Calculated properties

1. YZrBi (P4/nmm): r2SCAN+rVV10 mean Bader atomic volume of yttrium 18.7 Å3, mean Bader atomic volume of zirconium 21.3 Å3, mean Bader atomic volume of bismuth 39.1 Å3